DFT results

At the r2SCAN+rVV10 level, an M-phase (P21/c) HfO2 (001) film with 6 layers of metal ions and vacuum on both sides (2x1 cell, bare film, Be-doped at 1 Hf sites with 1 O vacancy, cell area 53 Å², dopants in the 2nd cation layer) (remark: not checked against measurements) shows a solution energy (taking up wurtzite BeO and giving off monoclinic HfO2) of 1.949 eV per Be and a change on doping in the vacuum-level step (face near the dopants minus far face) of 0.49 eV. According to r2SCAN-D4//rev-vdW-DF2, the sublimation 1/2 In2(C12H27O4Si)2(Me)4(s) → InC14H33O4Si(g) (C12H27O4Si has SMILES CC(C)(C)O[Si]([O-])(OC(C)(C)C)OC(C)(C)C) (molecular crystal, space group Pnn2, 2 formula units per primitive cell, hypothetical packing copied from the Al analogue) (remark: the same calculation in rev-vdW-DF2 missed its lab check on differences between like compounds; the real compound may be bridged, and far less volatile) has a static sublimation energy (no vibrations) of 156.4 kJ/mol and a sublimation enthalpy at 298 K (estimated as the static energy minus 2RT) of 151.5 kJ/mol. According to DFT-r2SCAN, In diffusion via vacancies in Ti2N [P42/mnm, tetragonal] (substitutional on the Ti site, paired with a Ti vacancy, chemical potentials limited by the elemental phases or spontaneous vacancy formation, competing compounds neglected) (remark: this method missed its lab check; diffusion in real samples may be far faster) has an activation energy of diffusion with equilibrium vacancies (Ti-rich) of 5.19 eV and an activation energy of diffusion with equilibrium vacancies (N-rich) of 2.99 eV. According to r2SCAN+rVV10//rev-vdW-DF2, the reaction Al(CH3)2Cl* → Al(CH3)Cl* + CH3* on Al-terminated γ-TiAl(110) precovered with 7.3 Br per nm² (1.37 nm² cell) (remark: the same calculation in rev-vdW-DF2 missed its lab check on clean surfaces' barriers; the layer has a lower arrangement that the search missed; the barrier may be too high, as the path starts above the reactants' lowest state; the surface itself rearranges; may include a further rebuilding of the surface; any barrier to entering the layer is left out; the slab's lower magnetic state isn't used) has an energy of the transition state relative to the gas-phase reactant of -0.49 eV. At the DFT-HSE06 level, the C_O-W_Hf complex in ordered Hf0.5Zr0.5O2 [Pc, monoclinic] (polar orthorhombic phase, Hf and Zr in alternate (001) planes, charge +1, spin 1/2, on the O site with 2 Hf and 1 Zr at a mean 2.11 Å, about C1 symmetry, nucleus: Hf with 6 O at 2.03 to 2.23 Å and 1 C at 2.36 Å, 2.36 Å from the atom with the most spin) (remark: hardly checked against measurements for such a metal; this charge is never the stable one; the isotropic part lacks core polarization) shows a principal ¹⁷⁷Hf hyperfine value (smallest in size) of -9.83 MHz, a principal ¹⁷⁷Hf hyperfine value (middle in size) of -10.0 MHz and a principal ¹⁷⁷Hf hyperfine value (largest in size) of -11.4 MHz. At the LDA + Landauer transport level, Mn at the Σ19 (331)[1-10] symmetric tilt grain boundary in fcc Cu (substituting for Cu, 3.59 solute atoms per nm²) (remark: the same calculation in r2SCAN missed its lab check on pure metals' clean boundaries; what a magnetic solute adds depends strongly on the functional; may not be converged) shows a specific resistance added to the clean boundary's of 0.144 fΩ m², a specific resistance of 0.390 fΩ m², a mean electron reflection probability of 31.1 % and a Landauer conductance per area of 0.7979 ×10¹⁵ S/m². At the optB88-vdW//rev-vdW-DF2 level, Rh(CH2CHCH2)2* → Rh(CH2CHCH2)(CH2CHCH)* + H* on Rh(100) (remark: the same calculation in rev-vdW-DF2 missed its lab check) shows an activation barrier from the adsorbed reactant of 0.43 eV. At the HSE06 on r2SCAN geometries level, an H atom (of a hydroxyl; nearest O at 0.974 and 2.02 Å; its O has In at 2.20 Å (which has 6 O), In at 2.22 Å (6 O)) at interstitial H (charge +1; as a hydroxyl; nearest metals Ga at 2.6 Å, In at 2.7 Å, In at 2.7 Å, Zn at 3.2 Å and Ga at 3.2 Å) in amorphous In-Ga-Zn oxide (In:Ga:Zn = 2:3:1) (remark: such values missed their lab check, which had only other elements; a learned potential made the glass; includes a lasting rearrangement of the glass) shows a quadrupole coupling C_Q of ²H of 0.275 MHz and a field-gradient asymmetry η of 0.06. At the LAK on r2SCAN geometries level, an In atom (bonded to 5 O at 2.07 to 2.37 Å) in amorphous In-Zn-O with In:Zn = 5:1 (sample 4, generated by quenching, no defect introduced) (remark: such values missed their lab check, which had only other elements; a learned potential made the glass) shows a quadrupole coupling C_Q of ¹¹⁵In of -190 MHz. At the harmonic transition-state theory on rev-vdW-DF2 level, the reaction H2* → 2 H* on Al-terminated RuAl(100) precovered with 3.7 N(CH3)2 per nm² (1.07 nm² cell) (remark: this method missed its lab check on clean surfaces' barriers; the layer rearranges into a lower form than its reference; the layer has a lower arrangement that the search missed; counts from the reactant's rearranged layer) shows a log10 of the forward rate constant in s⁻¹ (200 °C) of 0.5, a log10 of the forward rate constant in s⁻¹ (300 °C) of 2.0 and a log10 of the forward rate constant in s⁻¹ (400 °C) of 3.1. According to DFT-r2SCAN, Ti-doped 4H-SiC (P6₃mc, 1.56% of Si sites substituted, 7.6×10²⁰ cm⁻³) (dopants: neutral and periodic, site: quasi-cubic, neighbors: 4 C, lattice: undoped r2SCAN, site symmetry: 3m, SOC: off) (remark: not checked against measurements; another form is close in energy, and other methods may prefer it) has a dopant scattering potential for electrons (rms matrix element times cell volume, between states 1.18 Å⁻¹ apart and 0.00 eV from the band edge) of 38 eV Å³. According to transition-state theory on HSE06-D3(BJ)//r2SCAN+rVV10, the reaction OH* + NH3 → NH2* + H2O (surface group's replacement) on OH-terminated α-cristobalite SiO2(101) with 4.9 OH nm⁻² as single silanols (lateral cell size 1.63 nm²) (remark: not checked against measurements; a higher saddle may lie on the way) has a log10 of the rate of crossing the barrier in s⁻¹ (from the gas at 1 Torr, per free site, 100 °C) of -13.3, a log10 of the rate of crossing the barrier in s⁻¹ (from the gas at 1 Torr, per free site, 200 °C) of -10.2, a log10 of the rate of crossing the barrier in s⁻¹ (from the gas at 1 Torr, per free site, 300 °C) of -8.2, a log10 of the rate of crossing the barrier in s⁻¹ (from the gas at 1 Torr, per free site, 400 °C) of -6.7, a log10 of the rate constant of crossing the barrier in s⁻¹ (from the adsorbed state, 100 °C) of -12.1 and a log10 of the rate constant of crossing the barrier in s⁻¹ (from the adsorbed state, 200 °C) of -7.2. According to PBEsol on HSE06 geometries, the F_O-Y_Hf complex in monoclinic HfO2 (charge +1, spin 1/2, on the O site with 3 Hf at a mean 2.08 Å, about C1 symmetry, nucleus: Hf with 7 O at 2.04 to 2.25 Å, 3.49 Å from the atom with the most spin) has a net spin on the atom (in its Voronoi cell) of -0.004 electrons. At the DFT-HSE06 level, Be on Si's site next to Sc on Si's site in 4H-SiC [P63mc] (4H polytype, charge 0, spin 1/2, on the quasi-cubic site of Si and the quasi-cubic site of Si, about C1 symmetry, nucleus: Si with 3 C at 1.81 to 1.83 Å, 2.93 Å from the atom with the most spin) shows a net spin on the atom (in its Voronoi cell) of 0.048 electrons, a net s spin on the atom (in its PAW sphere) of 0.001 electrons, a net p spin on the atom (in its PAW sphere) of 0.014 electrons and a net d spin on the atom (in its PAW sphere) of 0.003 electrons. According to rev-vdW-DF2, the reaction Ir(cod)(Cp)* → Ir(cod)* + (Cp)* on Ir(211) (cod: 1,5-cyclooctadiene) (remark: this method puts whole depositions too far uphill; an adsorbate's ring lies on the surface, and has nearly left its metal) has a reaction energy (each species adsorbed separately) of -1.90 eV. At the ωB97M-V//ωB97X-D3(BJ) level, the product complex for the gas-phase ligand-exchange reaction Pt(CH3)Cl(CO)2 + Al(CH3)3 → Pt(CH3)2(CO)2 + Al(CH3)2Cl (S = 0) (remark: not checked against measurements) shows an enthalpy at 298 K relative to the separated reactants of -122.5 kJ/mol. At the PW6B95-D3(BJ)//ωB97X-D3(BJ) level, the protonolysis reaction SiHCl2F(g) + HF(g) → SiCl2F2(g) + H2(g) shows a reaction enthalpy at 298 K of -131.2 kJ/mol. According to r2SCAN+rVV10, the reaction CH3* + H* → CH4(g) (recombinative desorption) at two bonded surface atoms (Al-CH3 and As-H) on otherwise clean (110)-oriented GaAs surface (lateral cell area of 1.35 nm²) has a Bader charge of the reacting As atom at the transition state of -0.67 e, a Bader charge of the reacting Al atom at the transition state of 2.13 e, a Bader charge of the reacting H atom at the transition state of -0.12 e and a Bader charge of the reacting C atom at the transition state of -0.62 e. According to LAK on r2SCAN geometries, an O atom (bonded to 3 In; 3.78 Å from the defect) at an O vacancy holding two H (charge +2; as one H on metal and a hydroxyl; the missing O was bonded to 2 In, 1 Ga and 1 Zn; nearest metals Zn at 1.8 Å, Ga at 1.9 Å, In at 2.8 Å, In at 2.8 Å and In at 3.2 Å) in amorphous 3:2:1 indium-gallium-zinc oxide (remark: such values missed their lab check; a learned potential made the glass) has a quadrupole coupling C_Q of ¹⁷O of 4.68 MHz. At the DFT-HSE06 level, interstitial H in the Si3N4/Si(111) interface region (amorphous Si3N4 layer, 0.6 Å away from interface 1, bonded to 1 nitrogen when the charge is +1 and to 1 silicon when it is -1) (remark: one site in one model) shows a net spin moment (charge state +1) of 0.00 μB, a length of the H atom's shortest bond, to N (charge state +1) of 1.023 Å and an intrinsic atomic orbital (IAO) charge of the H atom (charge state +1) of 0.32 e. At the optB88-vdW//rev-vdW-DF2 level, the reaction Al(N(CH3)2)3* → Al(N(CH3)2)2* + N(CH3)2* on Al/Sc-terminated Al3Sc(111) precovered with 2.5 (Cp) per nm² (lateral cell area: 2.03 nm²) (remark: the same calculation in rev-vdW-DF2 missed its lab check on clean surfaces' barriers; the surface itself rearranges) shows an activation barrier from the adsorbed reactant of 0.78 eV, an energy of the transition state relative to the gas-phase reactant of -0.47 eV and an energy of the transition state less that on the clean surface, both relative to the gas of 1.12 eV. At the PBEsol ΔSCF on r2SCAN+rVV10 geometries level, a Cl atom (bonded to Al; accepting 2 H bonds from O) of intact adsorbed AlMe2Cl on amorphous Si2N2O surface bearing 1.7 NH2, 3.4 OH and 3.4 NH nm⁻² (coverage = 0.85/nm2) (remark: not checked against measurements; one small patch, and a learned potential made the glass; the surface is metastable, as it has a lower form) shows a core-level Cl 2p3/2 binding-energy shift (relative to Cl bonded to Al in gaseous AlMe2Cl) of -1.41 eV. At the LC-ωPBE-D3(BJ)/SMD//B3LYP-D4 level, Nb–O bond cleavage in NbO(OH)2-ONbO(OH)2 (a cluster model of Nb2O5) by HF together with H3O⁺ in aqueous solution (pathway via initial coordination of the entering group to the metal, an alternative to the lowest one located, 3 additional explicit waters, preassembled etchant at 1 mol/L) (remark: this method missed its lab check; rough, as a constrained structure stands in for a saddle; a structure keeps a stray imaginary mode; the metal has fewer neighbors than in many solids, so may react far more easily than its film; the metal may hold too few waters; ωB97M-V's barriers on metals are below measured ones; forms with a further bridge, which can be much lower, were left out) shows a Gibbs energy barrier at 25 °C (largest rise from the reactants or any minimum reached first) of 37.4 kJ/mol. According to DFT-r2SCAN, an O atom (bonded to 1 In and 3 Zn; 2.83 Å from the defect) at an O vacancy with one H 2.5 Å away (charge -1; as H on metal; the missing O was bonded to 2 In and 2 Zn; the metals nearest to the vacant site are In at 1.6 Å, In at 1.9 Å, In at 2.5 Å, Zn at 2.5 Å and Zn at 2.8 Å) in amorphous In-Ga-Zn oxide (In:Ga:Zn = 5:1:6) (remark: such values missed their lab check; a learned potential made the glass; it may ionize in a larger cell; metals trap two of the electrons, and in HSE06 such forms are almost never as stable as charge +1; includes a lasting rearrangement of the glass) has a quadrupole coupling C_Q of ¹⁷O of 1.50 MHz and a field-gradient asymmetry η of 0.72.